solid Er(phen)(acac)3, molecular crystal, space group P21/c, 4 formula units per primitive cell | r2SCAN-D4//rev-vdW-DF2 (remark: the same calculation in rev-vdW-DF2 missed its lab check on differences between like compounds) | static sublimation energy (no vibrations) 182.9 kJ/mol | sublimation enthalpy at 298 K (estimated as the static energy minus 2RT) 178.0 kJ/mol | D4 dispersion part of the static sublimation energy 103.5 kJ/mol
one Mn atom on free-standing graphene with a six-atom hole (one ring) whose 6 rim atoms are replaced by O | HSE06+rVV10 on r2SCAN+rVV10 geometries (remark: not checked against measurements) | barrier to pass through the sheet from where it lands 1.13 eV
the gas-phase dissociation [TaF5]2 → TaF5 + TaF5 | PBE0-D3(BJ)//ωB97X-D3(BJ) (remark: not checked against measurements) | bond dissociation energy at 0 K 0.98 eV
gas-phase dissociative ionization e⁻ + InMe2(StBu) → InMe(StBu)⁺ + CH3 + 2 e⁻ | r2SCAN-D4//ωB97X-D3(BJ) (remark: not checked against measurements) | thermochemical threshold energy at 0 K 8.50 eV
SiCl adlayer/HfSi(210) (Si-terminated, b < c < a), simulation cell of 1.07 nm² in the surface plane | RPBE//rev-vdW-DF2 (remark: not checked against measurements; at best metastable in rev-vdW-DF2; lies above a mixture of thinner and denser layers in rev-vdW-DF2) | mean formation energy per adsorbate (7.5 per nm², against SiH4(g), HCl(g) and H2(g)) -0.57 eV
Ti adatom on a free-standing h-BN monolayer with a 21.8° 5-7 grain boundary with B-B bonds | RPBE on r2SCAN+rVV10 geometries (remark: not checked against measurements; assumes that the spin changes freely) | barrier to pass through the sheet from where it lands (from above) 1.96 eV | barrier to pass through the sheet from where it lands (from below) 1.96 eV
the aqueous cleavage of the Si-N bond of Si(NH2)2F-NHSiH3 (a cluster model of silicon nitride) by OH⁻, no further explicit waters, etchant at 1 mol/L, associative path | r2SCAN-D4/SMD//B3LYP-D4 (remark: this method missed its lab check; the change with temperature is unreliable; with so few waters the separated reactants lie too high, so the etchant seems too reactive; ωB97M-V's Si-N barriers are far below those from measured etch rates) | log10 of the Eyring rate per bond in s⁻¹ (80 °C, 1 mol/L of etchant) 3.3
BN [F-43m, #216], Al in an interstitial position | DD-RSH-CAM (remark: a lower state may be missing; the guest may have taken a host atom's site; a further charge may be stable; this method missed its lab check) | highest stable charge 3 e | lowest stable charge -1 e
amorphous In-Ga-Zn-O (In:Ga:Zn = 4:2:3), O atom (bonded to 2 In and 1 Zn; 2.97 Å from the defect) at an O vacancy (charge 0; the missing O was bonded to 1 In, 1 Ga and 1 Zn; nearest metals Ga at 1.5 Å, Zn at 1.6 Å, In at 2.1 Å, In at 3.2 Å and In at 3.4 Å) | r²SCAN (remark: such values missed their lab check; a learned potential made the glass) | quadrupole coupling C_Q of ¹⁷O 3.35 MHz | field-gradient asymmetry η 0.77
gas-phase reaction LuF3 → LuF2 + F | r2SCAN-D4//PBE0-D3(BJ) (remark: not checked against measurements) | bond dissociation enthalpy at 298 K 621.2 kJ/mol
amorphous In-Ga-Zn oxide (In:Ga:Zn = 3:1:1), In atom (bonded to 5 O; 3.55 Å from the defect) at an O vacancy holding one H (charge +1; as H on metal; the missing O was bonded to 2 In, 1 Ga and 1 Zn; nearest metals Ga at 1.9 Å, In at 2.4 Å, In at 2.5 Å, Zn at 2.6 Å and In at 3.4 Å) | HSE06 on r2SCAN geometries (remark: such values missed their lab check, which had only other elements; a learned potential made the glass) | quadrupole coupling C_Q of ¹¹⁵In 198 MHz
Zr-doped β-Ga2O3 (C2/m, 4.17% of Ga sites substituted, 1.6×10²¹ cm⁻³), neutral dopant in a periodic supercell, site coordinated by 6 O, undoped r2SCAN lattice parameters, C_s site symmetry, without SOC | HSE06 on r2SCAN geometries (remark: not checked against measurements) | mean energy of the Zr d level in the conduction band (above the valence band edge) 6.50 eV | bottom of the Zr d level in the conduction band (above the valence band edge) 6.15 eV | top of the Zr d level in the conduction band (above the valence band edge) 6.81 eV | filling of the Zr d level in the conduction band 0.0 % | share on Zr of the Zr d level in the conduction band 61 %
InGaZnO4 (amorphous), Zn atom (neighbours O at 1.91, 1.97 and 2.03 Å; H at 1.67 Å; nearest metal Ga at 3.08 Å; 1.58 Å from the defect) at an O vacancy holding one H (charge -1; as H on metal; the missing O was bonded to 2 In, 1 Ga and 1 Zn; nearest metals Zn at 1.6 Å, Ga at 2.2 Å, In at 2.4 Å, Ga at 3.1 Å and In at 3.3 Å) | LAK ΔSCF on r2SCAN geometries (remark: not checked against measurements; a learned potential made the glass; metals trap two of the electrons, and in HSE06 such forms are almost never as stable as charge +1; without the cell's charged background, about 0.2 eV higher per unit of positive charge) | core-level Zn 2p binding-energy shift (relative to its element's mean in the defect-free film) -0.16 eV
the gas-phase dissociation HfF(NMe2)⁺ → Hf(NMe2) + F⁺ | ωB97M-V//ωB97X-D3(BJ) (remark: not checked against measurements) | dissociation energy at 0 K 17.65 eV
gas-phase reaction NiHCl → Ni + HCl | r2SCAN-D4//PBE0-D3(BJ) (remark: not checked against measurements; a ground state's spin is unsure; the program warned about an electronic state) | reaction enthalpy at 298 K 206.3 kJ/mol
the reaction MoO2* → MoO* + O* on Mo(321) precovered with 16.2 Si per nm², 1.11 nm² cell | optB88-vdW//rev-vdW-DF2 (remark: the same calculation in rev-vdW-DF2 missed its lab check on clean surfaces' barriers; the surface itself rearranges; the barrier may be far too high, as the path may not begin at the reactant's lowest pose; the saddle has no imaginary mode on a rigid slab) | activation barrier from the adsorbed reactant 1.47 eV
electron-impact fragmentation of SiF2(OH)2 gas into the positive ion SiF2(OH)⁺ and the negative ion OH⁻ | B2GP-PLYP-D3(BJ)//ωB97X-D3(BJ) (remark: not checked against measurements) | thermochemical threshold energy at 0 K 12.33 eV
tetragonal (P42/nmc) ZrO2 with Yb on 12.5% of the cation sites and compensating vacancies on 3.12% of the O sites, stress-free, one quasi-random Zr28Yb4O62 cell | LDA (remark: not checked against measurements) | mean optical permittivity 5.42
amorphous In-Ga-Zn oxide (In:Ga:Zn = 1:1:2), O atom (bonded to 1 In and 2 Ga; to 1 In, 1 Ga and 2 Zn without the defect; 1.56 Å from the defect) at interstitial H (charge -1; as a hydroxyl; nearest metals Zn at 2.6 Å, Zn at 2.6 Å, Ga at 2.6 Å, Ga at 2.6 Å and In at 2.9 Å) | HSE06 on r2SCAN geometries (remark: such values missed their lab check; a learned potential made the glass; metals trap two of the electrons, and in HSE06 such forms are almost never as stable as charge +1; includes a lasting rearrangement of the glass) | quadrupole coupling C_Q of ¹⁷O -4.05 MHz
the aqueous cleavage of the Si-Si bond of SiH2(OH)-SiH3 (a cluster model of silicon) by F⁻, 3 further explicit waters, etchant at 1 mol/L, associative path | r2SCAN-D4/SMD//B3LYP-D4 (remark: this method missed its lab check; in ωB97M-V/SMD it lies below a neighboring minimum, so is no barrier from that side) | Gibbs energy of the third transition state relative to the separated reactants (H transfer, 25 °C) 34.1 kJ/mol
aqueous cleavage of the Si-F bond of Si(OH)3-F by water (helped by NH4⁺), explicit solvation by 3 further H2O, 1 mol dm⁻³ etchant, by an associative mechanism | LC-ωPBE-D3(BJ)/SMD//B3LYP-D4 (remark: this method missed its lab check) | Gibbs energy of the reactant complex relative to the separated reactants (25 °C) 15.7 kJ/mol | Gibbs energy of the first transition state relative to the separated reactants (Si-O forms, 25 °C) 45.4 kJ/mol | Gibbs energy of the first intermediate relative to the separated reactants (adduct, 25 °C) 39.4 kJ/mol | Gibbs energy of the second intermediate relative to the separated reactants (adduct, 25 °C) 46.3 kJ/mol | Gibbs energy of the third transition state relative to the separated reactants (Si-F breaks and 2 H transfers, 25 °C) 73.8 kJ/mol | Gibbs energy of the product complex relative to the separated reactants (25 °C) 34.6 kJ/mol
otherwise H-terminated Si(001)-(2×1) with nonrebonded SB steps, reaction CH3* + H* → CH4(g) (recombinative desorption) at two neighbouring atoms of a step's edge (Si-CH3 and Ge-H), 4.73 nm² slab cell | rev-vdW-DF2//r2SCAN+rVV10 (remark: not checked against measurements; a state with two lone dangling bonds may have a lower, spin-polarized form; its electronic state is in doubt) | reaction energy (to the separated products) 1.64 eV | reaction energy (to the adsorbed products, before desorption) 1.50 eV | desorption energy of the gaseous product 0.14 eV
CH3CH(CH3)CH3(ads) on IrAl(110) with Al/Ir termination | detailed balance with unit sticking on optB88-vdW//rev-vdW-DF2 (remark: the same calculation in rev-vdW-DF2 missed its lab check on binding energies) | log10 of the desorption rate constant in s⁻¹ (200 °C) 9.9 | log10 of the desorption rate constant in s⁻¹ (300 °C) 10.8 | log10 of the desorption rate constant in s⁻¹ (400 °C) 11.4
bare Ru(0001) surface, reaction HfCp(NMe2)3 → C11H22HfN3* + H* (by C-H scission; HfCp(NMe2)3 = (cyclopentadienyl)tris(dimethylamido)hafnium) at a full inhibitor layer of 2,2,6,6-tetramethyl-3,5-heptanedione (enol) (bound by Hthd → C11H19O2* + ½ H2; 1.9 per nm²), cell footprint 1.57 nm², gas pressure set to 10 Pa | transition-state theory on r2SCAN+rVV10 (remark: not checked against measurements; with estimated vibrations) | Arrhenius activation energy of the reaction from the adsorbed state (250 °C) 1.91 eV | log10 of the prefactor of the reaction from the adsorbed state in s⁻¹ (250 °C) 8.4 | log10 of the rate constant of the reaction from the adsorbed state in s⁻¹ (250 °C) -10.0 | log10 of the reaction probability per collision (250 °C) -23.4
low-k organosilicate glass (SiCOH) with a 1:3 CH3:Si ratio (Si30C10O55H30 supercell), reaction Si-O + H2O → Si-OH + H-O of one molecule with one Si-O bond, mean value for 3 representative bonds | rev-vdW-DF2 on r2SCAN+rVV10 geometries (remark: barely checked against measurements; the glass is a bond-switching model; probably about 0.2 eV too low, to judge by coupled cluster on molecules; at some sites a higher saddle may lie on the way) | transition-state energy (relative to the free gas and the empty glass) 1.39 eV | activation barrier (from the molecule's lowest state beside the bond) 1.72 eV
C15 W2Hf [Fd-3m, #227], r2SCAN lattice parameters and atomic positions | PBEsol + Boltzmann transport with a constant mean free path (remark: not checked against measurements) | transverse orbital magnetoresistance Δρ/ρ (averaged over three axes, with field times mean free path at 100 T nm) 0.72 % | transverse orbital magnetoresistance Δρ/ρ (averaged over three axes, with field times mean free path at 1000 T nm) 27 % | longitudinal orbital magnetoresistance Δρ/ρ (averaged over three axes, with field times mean free path at 100 T nm) 0.11 % | longitudinal orbital magnetoresistance Δρ/ρ (averaged over three axes, with field times mean free path at 1000 T nm) 4.2 %
D022 NbAl3, r2SCAN lattice parameters and atomic positions | r2SCAN + SOC | ballistic conductance per area (across the (001) plane) 0.0919 ×10¹⁵ S/m² | ballistic conductance per area (across the (100) plane) 0.0845 ×10¹⁵ S/m² | ballistic conductance per area (across the (110) plane) 0.0824 ×10¹⁵ S/m² | ballistic conductance per area (across the (101) plane) 0.0902 ×10¹⁵ S/m² | ballistic conductance per area (across the (111) plane) 0.0868 ×10¹⁵ S/m²
Pbcn-phase HfO2 with Ba substituting 9.38% of the cations, compensated by O vacancies at 4.69% of O sites, fully relaxed, single Hf29Ba3O61 SQS | r²SCAN (remark: not checked against measurements; a more distorted form of the stress-free polar phase is lower) | energy relative to the polar Pca21 phase -20.5 meV per formula unit
4H-SiC, defect pair of the C self-interstitial and the C self-interstitial, 4H polytype, charge 0, Cs symmetry, local vibrational mode: the 2nd highest of 7, shared by the defect's C and C | r²SCAN | angle of the motion from the c axis (for one of the defect's two C) 69 degrees
gaseous Hacnac⁺, doublet, cation of: 4-methylamino-3-penten-2-one | ωB97X-D3(BJ) | zero-point energy 4.451 eV
the reaction cyclo[C(CH3)(SiI3)CHCHCHCH]* → cyclo[C(CH3)(SiI2)CHCHCHCH]* + I* on Sc/Si-terminated ScSi(010) (axes c < a < b) | harmonic transition-state theory on rev-vdW-DF2 (remark: this method missed its lab check on barriers; a pose with a barely broken bond is lower; the program warned about an electronic state; it probably has a faster way to split; no saddle, as the path falls straight to the products; a reactant or product has no intact minimum) | log10 of the backward rate constant in s⁻¹ (300 °C, per site at unit coverages) 3.2
CH3CH(CH3)NH2/Rh(111) | detailed balance with unit sticking on optB88-vdW//rev-vdW-DF2 (remark: the same calculation in rev-vdW-DF2 missed its lab check on binding energies) | log10 of the desorption rate constant in s⁻¹ (200 °C) 1.9 | log10 of the desorption rate constant in s⁻¹ (300 °C) 4.5 | log10 of the desorption rate constant in s⁻¹ (400 °C) 6.3